Simulation summary

r2SCAN gives double perovskite Ba<sub>2</sub>YNbO<sub>6</sub> (+1.6% biaxial strain in the (001) plane) (remark: doubtful) a hole effective mass (harmonic mean over directions) of 1.490 m0.

r2SCAN gives SrVO<sub>2</sub>H in P4/mmm a net magnetization of 0.00 μ_B/atom.

PBEsol predicts that the Y-Cd-Al compound Y<sub>3</sub>Cd<sub>2</sub>Al<sub>7</sub> in R-3m has a mean atomic volume of 19.8 Å3/atom.

GAM predicts that Zr2AlO in P63/mmc has a near-Fermi-level density of states (DOS, window half-width ≈ 0.2 eV) of 0.578 states/eV per atom.